Cd₆SeTe₅ in P1, Se-site I (I_Se), site fraction 1/4 | DFT-PBEsol | substitution energy E_sub 0.73 eV
chalcopyrite AlCuTe₂ | DFT (r2SCAN) | unit-cell edge length a 6.046 Å | lattice parameter c 11.99 Å; vs experiment: a = 5.976, c = 11.8 Å (chalcopyrite, 298 K)
(100) AuMg₂BaSi surface in I4mm, film 9.1 angstroms in thickness | optB88-vdW | calculated energy band gap 0.00 eV
(101̄0) Cu₃Zr surface in P6₃/mmc, film 9.7 angstroms in thickness | optB88-vdW | WF 3.48 eV
ScIrCoSn in F-43m, (110) surface, 8.9 Å film | DFT (r2SCAN) | DOS near EF (about ±0.2 eV) 0.351 states/eV per atom | spin polarisation in the vicinity of the Fermi level 17.44 % | maximum local spin moment 1.499 μ_B
ZnTe in P42/mnm, (100) surface, 7.4 Å film | hybrid DFT (HSE06) | VBM depth below vacuum 5.67 eV; vs experiment: ZnTe (F-43m): ionisation energy = 5.79 eV
ZrCuP₂ in P4/nmm, Cu-site Mn (Mn_Cu), site fraction 1/8 | HISS | DOS near EF (about ±0.4 eV) 0.228 states/eV per atom | spin polarisation in the vicinity of the Fermi level -9.39 % | total magnetization of the cell 3.639 μ_B | maximum local spin moment 3.978 μ_B
GaAlAg₂SSe₃ in P1 | DFT-PBEsol | Poisson's ratio (Voigt–Reuss–Hill average) 0.342 | vL (polycrystal) 3.767 km s⁻¹ | speed of sound (shear waves, polycrystal) 1.847 km s⁻¹ | Debye temperature from elastic constants 216.5 K
Cu₂TiHfGe₄ in P4mm, neutral Cu-on-Ti antisite (Cu_Ti), 32-atom host supercell, chemical potentials taken from the elemental phases | r2SCAN+SOC (remark: doubtful: it includes the strain energy of another functional's geometry) | formation energy 3.25 eV
(010) Ga₃In₂N₃As₂ surface in Cm, film 3.6 angstroms in thickness | HISS | VBM depth below vacuum 6.07 eV
Cu₄C₄N₄Se₃S in R3m | DFT-PBEsol | direction-averaged hole mass mh (harmonic mean) 0.504 m_e | energy of mixing ΔE_mix (reference states: CuCNS and CuCNSe, both in space group R3m) 0.970 meV/atom
Al₃Mn₄ in I4/mmm | PET-OMat-S (machine-learned potential) | atomic volume 12.0 Å^3/atom
(100) Mo₃Ta surface in C2/m, film 7.9 angstroms in thickness | vdW-DF3-opt2 | DOS near EF (about ±0.2 eV) 0.953 states/eV per atom
MoNbSSe₃ in Pmm2, S-site As (As_S), site fraction 1/4 | GFN1-xTB (tight binding) | DOS near EF (about ±0.4 eV) 0.704 states/eV per atom
stishovite (SiO₂), Si-site Na (Na_Si), site fraction 1/16 | r2SCAN+D3(BJ) | substitution energy E_sub 11.75 eV
Ag2MnSnS4 in I-4, Al substituting for Sn, 1 in 4 | DFT (r2SCAN) | substitution energy E_sub -1.33 eV